Sc5InN6 [P2/m, No. 10], +1.6% biaxial strain in the (001) plane / DFT (PBEsol) / calculated minimum direct band gap 0.399 eV
ordered Sn0.5Ge0.5O2 [Cmmm, No. 65], +3.6% shear strain between [001] and [010] / GW (G0W0@PBE) / calculated electronic band gap 2.63 eV
AlMoCo6 [P-6m2, No. 187] / SevenNet-l3i5 (machine-learned potential) / G_VRH 64.52 GPa / E_VRH 175.6 GPa / elastic stiffness constant C11 291.8 GPa / elastic stiffness constant C12 205.4 GPa / elastic stiffness constant C13 131.9 GPa / elastic stiffness constant C33 373.2 GPa
rutile zinc(II) fluoride / DFT (PBE) / lowest optical phonon frequency at Γ (imaginary shown as negative) 71.31 cm^-1 / mean clamped-ion dielectric constant 2.567 / long-wavelength index of refraction (isotropic average) 1.602; vs observed: refractive index 1.497 (rutile, single crystal)
TaVS5 [I4mm, No. 107] / PET-OMat-S (machine-learned potential) / cell volume per atom 32.2 Å³/atom
TaWCrC [P-3m1, No. 164], +2.4% uniaxial strain along [0001] / optB88-vdW / cell volume per atom 13.3 Å³/atom
Rb4VS4 [P-43m, No. 215], +2% biaxial strain in the (110) plane / DFT (PBE) / cell volume per atom 34.3 Å³/atom
WMo4 [Fmmm], +1.8% shear strain between [001] and [010] / DFT (PBEsol) / mean nearest-neighbour distance 2.712 Å / smallest first-neighbour distance of tungsten 2.718 Å / maximum first-shell W–neighbour separation r_max 2.723 Å